Computed values

[ωB97X-D3(BJ)] transition state for the gas-phase protolysis reaction Ru(OH)F₄ + H₂O → Ru(OH)₂F₃ + HF, quartet path: d(H–F) of the forming bond = 1.06 angstrom, Mayer bond order of the developing hydrogen–fluorine bond = 0.64
[ωB97X-D3(BJ)] product complex for the gas-phase protonolysis reaction SiF₂(NH₂)₂ + NH₃ → SiF(NH₂)₃ + HF, spin-zero state: H-F internuclear distance for the bond formed in going from reactants to products = 0.97 angstrom, Mayer bond order of the H–F bond formed in the reaction = 0.85
[ωB97X-D3(BJ)] reactant complex (RC) of the protolysis IrF₆(g) + H₂O₂(g) → Ir(OOH)F₅(g) + HF(g), 2S + 1 = 4: H-F internuclear distance for the bond formed in going from reactants to products = 1.29 angstrom, Mayer bond order of the H–F bond formed in the reaction = 0.31
[ωB97X-D3(BJ)] transition state for the gas-phase protolysis reaction WO(NH₂)₂F₂ + NH₃ → WO(NH₂)₃F + HF, reaction path with 2S+1 = 1: d(H–F) of the forming bond = 1.01 angstrom, Mayer bond order of the developing hydrogen–fluorine bond = 0.73
[ωB97X-D3(BJ)] reactant complex (RC) of the protolysis Ti(OH)F₃(g) + H₂O(g) → Ti(OH)₂F₂(g) + HF(g), spin-zero state: H-F internuclear distance for the bond formed in going from reactants to products = 2.46 angstrom, Mayer bond order of the H–F bond formed in the reaction = 0.00